DFT results

RPBE on rescaled r2SCAN geometries run on Mo in Im-3m, interstitial N paired with Mg substituting for Mo, 108-site supercell, pair separation 2.25 Å, 4 common host neighbors, N coordinated by 5 Mo (remark: not checked against measurements; the interaction reaches far, so further shells and periodic images may matter) finished: binding energy Eb (positive values indicate an attractive interaction) = 0.428 eV
PBEsol on rescaled r2SCAN geometries run on Cu in Fm-3m, substitutional Co-Co pair on Cu sites, 108-site cell, d = 3.58 Å (sites 3.57 Å apart), 4 host neighbours in common, FM-aligned moments (remark: the same calculation in r2SCAN missed its lab check on indium's pairs in Cu and Ag) finished: binding energy Eb (positive values indicate an attractive interaction) = 0.003 eV